Si–N bond-breaking step in wet etching of silicon nitride by aqueous H3PO4 (Si(NH2)-NH at one corner of a Si4(NH)6 cage cluster, H at the others), direct mechanism with no adduct intermediate, 3 additional explicit waters, etchant concentration 1 mol/L by ωB97M-V/SMD//B3LYP-D4 (remark: this method missed its lab check; ωB97M-V's Si-N barriers are far below those from measured etch rates) -> gas-phase electronic energy term in the Gibbs free energy barrier ΔG‡ at 25 °C 76.7 kJ/mol, implicit-solvent correction to the activation free energy at 25 °C -65.8 kJ/mol, zero-point correction to the Gibbs free energy barrier at 25 °C 3.1 kJ/mol, thermal correction to ΔH‡ at 25 °C (ZPE not included) -2.0 kJ/mol, entropy correction (-TΔS) to the Gibbs activation energy at 25 °C 5.0 kJ/mol
gaseous SiH2(vinyl)⁻, singlet, anion of: dihydrido(vinyl)silicon by ωB97X-D3(BJ) -> charge on the Si atom from Hirshfeld population analysis (HPA) -0.31 e, charge from Hirshfeld population analysis on each terminal H bound to the central Si -0.15 e, q_Hirshfeld(vinyl) -0.39 e
Mn substituting for Al at the (112)[1-10] symmetric tilt grain boundary in θ-CuAl2, 1.21 solute atoms per nm² by RPBE (remark: not checked against measurements; may include another fault beside the boundary; a lower structure may exist) -> lowest segregation energy relative to the same kind of site in bulk CuAl2 (negative if bound) -0.48 eV
cyclopentadienyl (Cp) adlayer on Rh(211), slab area 1.07 × 10⁻¹⁴ cm² per cell by optB88-vdW//rev-vdW-DF2 (remark: not checked against measurements) -> average formation energy per adsorbate at a coverage of 0.9 nm⁻², relative to gas-phase CH4 and H2 3.55 eV, average formation energy per adsorbate at a coverage of 1.9 nm⁻², relative to gas-phase CH4 and H2 3.59 eV, average formation energy per adsorbate at a coverage of 2.8 nm⁻², relative to gas-phase CH4 and H2 3.83 eV, average formation energy per adsorbate at a coverage of 3.7 nm⁻², relative to gas-phase CH4 and H2 4.30 eV
monoclinic HfO4Zr in Pc, No. 7, Sr(Hf), ordered alloy, lowest-energy configuration for each charge state by DD-r2SCAN (remark: not checked against measurements) -> relaxation volume at charge -2, Fermi level at the top of the valence band 15.0 Å3, relaxation volume in charge state -2 with the Fermi level at the conduction band minimum 10.7 Å3, dΔE_f/dε for (001) in-plane biaxial strain (positive in tension), q = -2, εF = 0 at the VBM -266 meV/%, dE^f/dε under [100] uniaxial tension, charge state -2, EF = EV -33 meV/%
Al/Co-terminated CoAl(110) with one Co atom 2.1 Å below the surface replaced by Ag by RPBE on rescaled rev-vdW-DF2 geometries (remark: the same calculation in rev-vdW-DF2 missed its lab check on pure metals; run without spin, though it may be magnetic) -> ΔE for host + Ag(s) → host with Ag replacing one Co + Co(s, ferromagnetic) 1.45 eV, segregation energy ΔE_seg referenced to a like site 4.1 Å beneath the surface (negative values favour this site) -0.52 eV
Si(100)-(2×1), with one H on each dimer atom, carrying the product of Mo(CO)6 → Mo(CO)5* + CO, H2 adsorbed, 1.18 nm² of surface per supercell by transition-state theory on ωB97M-V//r2SCAN+rVV10 (remark: not checked against measurements) -> activation energy of non-dissociative desorption at 250 °C (Arrhenius) 0.01 eV, common logarithm of k_des in s⁻¹ for the molecularly adsorbed species leaving intact at 150 °C 11.9, common logarithm of k_des in s⁻¹ for the molecularly adsorbed species leaving intact at 250 °C 12.0, common logarithm of k_des in s⁻¹ for the molecularly adsorbed species leaving intact at 350 °C 12.0, common logarithm of k_des in s⁻¹ for the molecularly adsorbed species leaving intact at 450 °C 11.9
amorphous Si3N4 with 4.3 NH2 and 4.3 NH per nm², reaction [C2H3O2]* + Ru(PhEt)(Et-chd) → [C2H3O2]Ru(PhEt)* + Et-chd (Ru(PhEt)(Et-chd) = (1-ethyl-1,4-cyclohexadiene)(ethylbenzene)ruthenium) at a full inhibitor layer of acetic acid (bound by AcOH + NH2* → C2H3O2* + NH3; 4.3 per nm²), 1.16 nm² cell by optB88-vdW//r2SCAN+rVV10 (remark: not checked against measurements; its edge-sharing tetrahedra may be unusually reactive; one patch of a glass that a learned potential made; the slab has a lower form) -> E(separated products) − E(separated reactants) 1.70 eV
bare Mo(110), surface Mo atom (bonded to 10 Mo, and to Cl of the adsorbate; 0.1 Å above the adsorbate-free surface's top heavy atom; one of 3 alike) beside intact adsorbed SiHCl3, coverage 0.89 per nm² by r2SCAN on r2SCAN+rVV10 geometries (remark: at best metastable, as a reacted form is lower) -> Bader atomic charge q(Mo) in the electronic ground state 0.04 e, Bader charge of Mo with the core hole (hole charge included) -0.39 e
SiF4 adsorbed on the Si-terminated (10-11) surface of hexagonal MoSi2 by r2SCAN+rVV10//rev-vdW-DF2 (remark: the same calculation in rev-vdW-DF2 missed its lab check on binding energies) -> free energy of adsorption with harmonic vibrational contributions at 200 °C and 10 Pa 0.81 eV, free energy of adsorption with harmonic vibrational contributions at 300 °C and 10 Pa 1.02 eV, free energy of adsorption with harmonic vibrational contributions at 400 °C and 10 Pa 1.23 eV
SiCl2CH3 adsorbed on Si-terminated MnP-type RhSi(011) (axes b < a < c) by rev-vdW-DF2 (remark: this method missed its lab check; some starts fell apart, so it may be short-lived) -> ΔE_form (ref. CH4(g), SiH4(g), HCl(g), H2(g)) -2.60 eV
alpha-quartz O2Si in P3221, No. 154, C(O)-C(Si) associate, charge 0, C1 symmetry, local vibrational mode: the 2nd highest of 3 by RPBE at r2SCAN's lattice (remark: its lab check passed, but had no case like this) -> harmonic vibrational wavenumber 1299 cm^-1
borophosphosilicate glass with a 3:2:14 molar ratio of boron to phosphorus to silicon (model composition Si28B6P4O75), reaction B-O + HF → B-F + H-O of one molecule with one B-O bond, at one B–O–Si linkage of 134° chosen for a low-energy product, scissile bond 1.35 Å, 3 O around the attacked B, 1 B and 1 Si around the leaving O by r2SCAN+rVV10 (remark: the glass is a bond-switching model; the attacked bond doesn't fully break) -> ΔZPE‡ relative to the separated gas molecule and glass host -0.01 eV, zero-point energy correction to the reaction energy (relative to the free gas and the empty glass) 0.07 eV
a-In-Zn-O (cation ratio In:Zn = 5:1), In atom (bonded to 5 O at 2.06 to 2.34 Å), pristine, quenched model 2 by HSE06 on r2SCAN geometries (remark: such values missed their lab check, which had only other elements; a learned potential made the glass; the sign means little, as η is near 1) -> C_Q(¹¹⁵In) -234 MHz
Sr2TiO4 in the Ruddlesden-Popper structure with 2 substitutional Pb on the Sr sublattice per 4-formula-unit cell, minimum-energy configuration among those examined, no residual stress, sp. gr. P-1 by DD-PBE0 on r2SCAN+rVV10 geometries (remark: not checked against measurements) -> calculated electronic band gap 2.8 eV
HfI4 on the hydroxylated (-111) facet of monoclinic-phase HfO2 bearing both terminal (2.3 nm⁻²) and bridging (2.3 nm⁻²) OH, coverage 0.76 per nm², reacted: split into HfI3 (on Hf and O) and I (on Hf), 1 Hf-I bond opened by RPBE-D3//r2SCAN+rVV10 (remark: not checked against measurements; other products may be lower) -> energy change on reactive adsorption of the gas-phase molecule (negative if exothermic) -2.52 eV